Simulation summary

Task: estimate the ωB97X-D3(BJ) result for gaseous TiF4(NMe3)⁻ (doublet, anion of: tetrafluoro(trimethylamine)titanium).
Answer: highest Hirshfeld spin population among the fluorine atoms 0.03 and Hirshfeld spin population on the trimethylamine ligand 0.02

Q: What does ωB97X-D3(BJ) give for gaseous c-C4F8O⁺ (doublet, cation of: octafluorotetrahydrofuran)?
A: The highest Hirshfeld spin population among the fluorine atoms is 0.10, the minimum C atomic spin population (Hirshfeld) is 0.01, the highest Hirshfeld spin population among the carbon atoms is 0.28 and the Hirshfeld spin on O is 0.12.

Q: What does ωB97X-D3(BJ) give for gaseous GeF3(NH2)⁻ (doublet, anion of: aminotrifluorogermane)?
A: The highest Hirshfeld spin population among the fluorine atoms is 0.13 and the Hirshfeld-integrated spin density on the amide (NH2) ligand is 0.06.

Task: estimate the ωB97X-D3(BJ) result for gaseous Ta(iPr)F4⁺ (doublet, cation of: tetrafluoro(isopropyl)tantalum).
Answer: highest Hirshfeld spin population among the fluorine atoms 0.04

Q: What does ωB97X-D3(BJ) give for gaseous TaF5(SMe2)⁻ (doublet, anion of: (dimethyl sulfide)pentafluorotantalum)?
A: The highest Hirshfeld spin population among the fluorine atoms is 0.06 and the Hirshfeld spin population on the dimethyl sulfide ligand is 0.11.